Compound & Space group & Functional & Result \\
\hline
SrYZn10 & Pmmm & r2SCAN & ε$_{2}$^inter(0.5 eV) 71; ε$_{2}$^inter(0.75 eV) 29; ε$_{2}$^inter(1 eV) 18; ε$_{2}$^inter(1.25 eV) 16; ε$_{2}$^inter(1.5 eV) 21; ε$_{2}$^inter(2 eV) 25 \\
Pd$_{7}$InBi$_{2}$Sb$_{2}$ & C2/m, no. 12 & r2SCAN & ε$_{2}$^inter(3 eV) 9.2; ε$_{2}$^inter(5 eV) 5.5 \\
CaCo$_{2}$PtSi$_{2}$ & Imma, no. 74 & r2SCAN & ε$_{2}$^inter(0.5 eV) 54; ε$_{2}$^inter(0.75 eV) 43; ε$_{2}$^inter(1 eV) 26; ε$_{2}$^inter(1.25 eV) 24; ε$_{2}$^inter(1.5 eV) 25; ε$_{2}$^inter(2 eV) 18 \\
SmGaSb$_{2}$ & C222$_{1}$, no. 20 & r²SCAN+rVV10 & ε$_{2}$^inter(0.5 eV) 25; ε$_{2}$^inter(0.75 eV) 24; ε$_{2}$^inter(1 eV) 30; ε$_{2}$^inter(1.25 eV) 19; ε$_{2}$^inter(1.5 eV) 17; ε$_{2}$^inter(2 eV) 17 \\
Nb$_{5}$Mn$_{3}$ & P4/mmm, no. 123 & r2SCAN & ε$_{2}$^inter(3 eV) 23; ε$_{2}$^inter(5 eV) 16 \\
V$_{6}$GeP & Pm-3, no. 200 & r2SCAN & ε$_{2}$^inter(0.5 eV) 75; ε$_{2}$^inter(0.75 eV) 48; ε$_{2}$^inter(1 eV) 45; ε$_{2}$^inter(1.25 eV) 50; ε$_{2}$^inter(1.5 eV) 35; ε$_{2}$^inter(2 eV) 35 \\
YPt$_{2}$In$_{2}$ & P4/nmm, no. 129 & r2SCAN & ε$_{2}$^inter(3 eV) 10; ε$_{2}$^inter(5 eV) 7.2 \\
Y$_{6}$C$_{2}$S & C2/m, no. 12 & r2SCAN & ε$_{2}$^inter(3 eV) 6.7; ε$_{2}$^inter(5 eV) 5.0 \\
Sr$_{2}$Pt$_{3}$AgGe$_{4}$ & P-4m2, no. 115 & r2SCAN & ε$_{2}$^inter(0.5 eV) 66; ε$_{2}$^inter(0.75 eV) 50; ε$_{2}$^inter(1 eV) 35; ε$_{2}$^inter(1.25 eV) 22; ε$_{2}$^inter(1.5 eV) 19; ε$_{2}$^inter(2 eV) 12 \\
ordered Ta$_{2}$Ga$_{0.5}$Al$_{0.5}$ & P4/mcc, no. 124 & r2SCAN & ε$_{2}$^inter(3 eV) 18; ε$_{2}$^inter(5 eV) 10 \\
NiRu$_{4}$Ga$_{5}$ & P4/mmm, no. 123 & r2SCAN & ε$_{2}$^inter(0.5 eV) 55; ε$_{2}$^inter(0.75 eV) 29; ε$_{2}$^inter(1 eV) 17; ε$_{2}$^inter(1.25 eV) 9.6; ε$_{2}$^inter(1.5 eV) 8.0; ε$_{2}$^inter(2 eV) 8.0 \\
VRhPtZn & P4mm & r2SCAN & ε$_{2}$^inter(0.5 eV) 62; ε$_{2}$^inter(0.75 eV) 57; ε$_{2}$^inter(1 eV) 48; ε$_{2}$^inter(1.25 eV) 49; ε$_{2}$^inter(1.5 eV) 36; ε$_{2}$^inter(2 eV) 30 \\